First-principles data

Formula, System, Functional, Result
second transition state in the aqueous oxidation of the Si-P bond of SiH2(OH)-PH2 (a cluster model of phosphorus-doped silicon) by peracetic acid with HF, "3 further explicit waters, etchant at 1 mol/L, its parts already together, multistep oxidation; at this point: P-O forms, Si-P breaks, O-O breaks and 2 H transfers", ωB97M-V/SMD//B3LYP-D4, Si-P Wiberg bond order (bond to the leaving group) 0.77; intrinsic atomic orbital (IAO) charge on the Si center 1.06 e; partial charge on the leaving phosphorus from intrinsic atomic orbital analysis -0.21 e
the first intermediate in the aqueous cleavage of the Si-P bond of Si(OH)3-PH2 (a cluster model of phosphorus-doped silicon) by HF2⁻, "3 further explicit waters, etchant at 1 mol/L, associative path; at this point: adduct", ωB97M-V/SMD//B3LYP-D4, Si-P Wiberg bond order (bond to the leaving group) 0.85; intrinsic atomic orbital (IAO) charge on the Si center 1.66 e; partial charge on the leaving phosphorus from intrinsic atomic orbital analysis -0.25 e; Wiberg bond order (WBO) of the new silicon–fluorine bond 0.45